HSE06+D3 predicts that C26H18Se2 (P-1) (at 4 gigapascals) has a computed minimum direct band gap of 2.514 eV.
PBE0 gives C50H48N6O2 (P-1) a computed minimum direct band gap of 1.794 eV.
SCAN+rVV10 predicts that Sr2Sc2O5 (P4/mmm) has a computed minimum direct band gap of 2.356 eV.
HSE06 hybrid DFT gives Sr2Ca2SiGe (Imma) (biaxially strained by +1.5% in the (001) plane) a computed minimum direct band gap of 1.109 eV, an energy difference ΔE with respect to the unstrained lattice of 1.971 meV atom⁻¹ and a mean in-plane stress σ∥ (positive = tensile) of 0.689 GPa.
r²SCANh gives PbMgS2 (I-42d) a computed minimum direct band gap of 2.614 eV.
HSE06 hybrid DFT predicts that Pb5CdSn2S8 (Cm) has a computed minimum direct band gap of 1.093 eV.
DFT (PBEsol) predicts that MgCd2Hg2Se5 (I-4m2) (biaxially strained by +1.6% in the (001) plane) (remark: doubtful: the gap is so narrow that the bands may be crossed or inverted) has a computed minimum direct band gap of 0.094 eV.
GLLB-SC gives In3Ga4AlP8 (Pm) (shear strain of +4.5% between the [100] and [010] directions) a computed minimum direct band gap of 1.792 eV.
vdW-DF-cx predicts that C13H12Cl2N2OZn (P-1) (at 2 gigapascals) has a computed minimum direct band gap of 2.177 eV.
HSE06 hybrid DFT predicts that ScBiO4 (Cmmm) (biaxially strained by -0.5% in the (010) plane) has a computed minimum direct band gap of 1.983 eV, a median energy of optical transitions of 8.791 eV, an energy difference ΔE with respect to the unstrained lattice of 1.165 meV atom⁻¹ and a mean in-plane stress σ∥ (positive = tensile) of -2.499 GPa.
CAM-B3LYP gives MgSe2 (Pnnm) a computed minimum direct band gap of 5.233 eV.
optB86b-vdW predicts that SiN2 (Pa-3) (biaxially strained by -1.2% in the (001) plane) has a computed minimum direct band gap of 5.882 eV.
HSE06@PBE gives Tl3SeO4F (I4/mcm) (+2.4% uniaxial strain parallel to [001]) a computed minimum direct band gap of 3.965 eV.
GW (G0W0@HSE06) gives PbHgSe2 (I-42d) (same cell size and shape as CdHgSe2) a computed minimum direct band gap of 1.751 eV.
GW (G0W0@r²SCAN) predicts that Cd2Zn3Se3Te2 (R3m) (at 2 gigapascals) has a computed minimum direct band gap of 1.051 eV.
HSE06 hybrid DFT gives inverse perovskite Sr3GeO (Pnma) (-1.2% uniaxial strain parallel to [010]) (remark: doubtful: the k-mesh, or the interpolation on it, may be too coarse) a computed minimum direct band gap of 0.894 eV.